Simulation summary

We ran PBE0-D3(BJ)//ωB97X-D3(BJ) on the product complex of the gas-phase abstraction SiH(N(CH3)2)3 + O → Si(N(CH3)2)3 + OH (triplet) (remark: not checked against measurements) and found that its enthalpy at 298 K relative to the separated reactants is -70.9 kJ/mol.
We ran rev-vdW-DF2 on the reaction Rh(C2H4)2(acac)* → Rh(CH3C(O)CHC(CH2)O)(C2H4)2* + H* on Rh(111) precovered with 10.2 H per nm² (1.57 nm² cell, acac: acetylacetonate) and found that its C-H distance in the transition state (breaking bond) is 1.41 Å, its magnitude of the transition state's imaginary frequency (rigid slab) is 747 cm-1, its net Bader charge on the adsorbate in the transition state is -0.24 e and its zero-point correction to the forward barrier is -0.16 eV.